## Cu2CoSiO5 (C2/m)
PBEsol+U results
change of the mean refractive index with pressure: -0.07 10⁻³ per GPa
largest stress-optic coefficient: 19.43 per TPa
largest acousto-optic figure of merit for longitudinal sound: 2.34 10⁻¹⁵ s³/kg
largest Brillouin figure n⁷p²/ρv: 95.4 10⁻⁹ m² s/kg

## AlCuSe4Zn2 (I-42m)
r²SCAN+rVV10 results
change of the mean refractive index with pressure: -2.97 10⁻³ per GPa
largest stress-optic coefficient: 26.23 per TPa
largest acousto-optic figure of merit for longitudinal sound: 8.50 10⁻¹⁵ s³/kg
largest Brillouin figure n⁷p²/ρv: 47.0 10⁻⁹ m² s/kg

## InNb3O9 (Pc)
r²SCAN+rVV10 results
change of the mean refractive index with pressure: 8.47 10⁻³ per GPa
largest stress-optic coefficient: 20.7 per TPa
largest acousto-optic figure of merit for longitudinal sound: 44.60 10⁻¹⁵ s³/kg
largest Brillouin figure n⁷p²/ρv: 1212.9 10⁻⁹ m² s/kg

## In2MoO6 (P321)
r²SCAN+rVV10 results
change of the mean refractive index with pressure: -1.11 10⁻³ per GPa
largest stress-optic coefficient: 6.51 per TPa
largest acousto-optic figure of merit for longitudinal sound: 1.79 10⁻¹⁵ s³/kg
largest Brillouin figure n⁷p²/ρv: 39.0 10⁻⁹ m² s/kg